{"formula": "ReSb4", "sg": "P-1", "xc": "optB88-vdW", "remark": "doubtful: it includes the strain energy of another functional's geometry", "E_form [eV/atom]": 0.35}
{"formula": "monoclinic Ag2Al2SeS3", "sg": "C2, monoclinic", "xc": "MACE-MPA-0 (machine-learned potential)", "E_form [eV/atom]": -0.73}
{"formula": "orthorhombic Mg3PSb", "sg": "Cmme, orthorhombic", "xc": "PBE", "E_form [eV/atom]": -0.34}
{"formula": "cubic CsKSnCl6", "sg": "F-43m, cubic", "xc": "MACE-MPA-0 (machine-learned potential)", "E_form [eV/atom]": -1.62}